DFT results

Task: estimate the HSE06 on r²SCAN geometries result for a Ga atom (bonded to 4 O; 3.03 Å from the defect) (the lower in coupling of 2 such) at an O vacancy (charge +2; the missing O was bonded to 1 In, 1 Ga and 1 Zn; nearest metals Zn at 2.3 Å, Zn at 2.8 Å, Ga at 3.0 Å, Ga at 3.0 Å and In at 3.2 Å) in amorphous InGaZnO4 cooled from the melt at 3 K/ps (remark: such values missed their lab check; a learned potential made the glass).
Answer: ⁷¹Ga C_Q 11.3 MHz

Task: estimate the rev-vdW-DF2 result for the band of the torsion of CH3 bonded to N (mixed with the skeletal bend at Si bonded to two C, N and O; skeletal bend at Si bonded to four O; 2 modes per cell) at the reacting site after the step O-H* + SiMe3(NMe2) → O-SiMe2(NMe2)* + CH4 on amorphous SiO2 with 4.1 OH per nm² (1.5 nm² cell) (remark: not checked against measurements; one small patch, and a learned potential made the glass; the product may have lower forms; less sure, as it couples to atoms that were held).
Answer: IR intensity per cell from the dynamic dipole normal to the surface 1.2 km/mol

Q: What does DFT (r2SCAN) give for interstitial C in monoclinic HfO2 (P21/c) (charge +4, C1 symmetry, local vibrational mode: the 2nd highest of 4) (remark: the structure may be metastable in r2SCAN)?
A: The fraction of the mode's kinetic energy localized on the defect's C atom is 0.78, the mode kinetic energy fraction on O at 1.39 Å from the defect C atom (higher value of 2 such neighbors) is 0.11, the fractional contribution to the mode's kinetic energy from the smaller contributor of 2 oxygen atoms 1.39 Å from the defect's carbon is 0.03 and the mode kinetic energy fraction on O at 1.40 Å from the defect's C is 0.02.